Q: What does DFT (PBE) give for tetragonal MgSn (P4/mmm)?
A: The modulus of elasticity in shear is 9 GPa and the Young's modulus (Y) is 25 GPa.

Q: What does r2SCAN+rVV10 give for monoclinic LiAu2I3 (C2/m)?
A: The modulus of elasticity in shear is 5 GPa and the Young's modulus (Y) is 14 GPa.

Task: estimate the r2SCAN+U result for MgCr2O4 (Fd-3m).
Answer: modulus of elasticity in shear 77 GPa and Young's modulus (Y) 202 GPa

Q: What does r2SCAN+rVV10 give for orthorhombic RbCuSb2Se4 (Cmcm)?
A: The modulus of elasticity in shear is 18 GPa and the Young's modulus (Y) is 47 GPa.

Q: What does DFT (PBE) give for hexagonal GdZnIn (P6_3mc)?
A: The modulus of elasticity in shear is 44.8 GPa and the Young's modulus (Y) is 108 GPa.

Q: What does r2SCAN meta-GGA give for tetragonal ReCoOs2Ir4 (P4/nmm)?
A: The modulus of elasticity in shear is 216 GPa and the Young's modulus (Y) is 539 GPa.

Task: estimate the r2SCAN+rVV10 result for monoclinic RbAuS (C2/c).
Answer: modulus of elasticity in shear 4 GPa and Young's modulus (Y) 11 GPa

Q: What does r2SCAN meta-GGA give for orthorhombic Li4IrN2 (Immm)?
A: The modulus of elasticity in shear is 32 GPa and the Young's modulus (Y) is 79 GPa.

Task: estimate the DFT (PBE) result for CuTiSnS4 (Imma).
Answer: modulus of elasticity in shear 35 GPa and Young's modulus (Y) 91 GPa

Q: What does DFT (PBE) give for orthorhombic TbCoGa (Pnma)?
A: The modulus of elasticity in shear is 28.9 GPa and the Young's modulus (Y) is 79 GPa.

Task: estimate the r2SCAN+rVV10 result for monoclinic Na2PdAs2 (P2_1/c).
Answer: modulus of elasticity in shear 33 GPa and Young's modulus (Y) 85 GPa

Q: What does r2SCAN meta-GGA give for cubic TlUO3 (Fd-3m)?
A: The modulus of elasticity in shear is 44 GPa and the Young's modulus (Y) is 115 GPa.